Calculated properties

| Formula | Space group | Theory | ΔE(VB1–VB2) [eV] |
|---|---|---|---|
| NaLa4AuO8 | Cmmm | r2SCAN | 0.09 |